Computed values

Compound & Symmetry & Case & Theory & Remark & Bulk modulus [GPa] \\
\hline
Ti$_{2}$LiC & R$\bar{3}$m, rhombohedral & - & PET-OMat-S (machine-learned potential) & - & 61 \\
AsNO & I212121 & on the lattice of PNO & HSE06 & - & 79 \\
PdNi5B2 & Immm & - & PBEsol & - & 225 \\
TaLiS$_{3}$ & Pnma, orthorhombic & - & MACE-MPA-0+D3(BJ) (machine-learned potential) & - & 50 \\
Pt$_{2}$NbSnSe$_{8}$ & P2/m, monoclinic & - & rVV10 & - & 40 \\
AlW$_{5}$Ti$_{6}$ & Immm, orthorhombic & - & SevenNet-l3i5 (machine-learned potential) & - & 187 \\
Zn$_{4}$CdMgTe$_{6}$ & P3m1, trigonal & - & PET-OMAD-S (machine-learned potential) & - & 44 \\
Mn$_{3}$Co$_{5}$ & Pmm2, orthorhombic & - & PET-OMat-S (machine-learned potential) & - & 90 \\
ZnZr$_{3}$P & Cmcm, orthorhombic & - & r2SCAN & doubtful: it relaxed to a cell whose proportions differ from the given one's by over 8% & 112 \\
LiAu$_{6}$Fe$_{2}$ & C2/m, monoclinic & - & MACE-MPA-0 (machine-learned potential) & - & 119 \\
NbCo6Ag5 & Cmmm & - & PBEsol & - & 165 \\
MoTiSi$_{2}$C$_{4}$ & P3m1, trigonal & - & MACE-MPA-0 (machine-learned potential) & - & 174 \\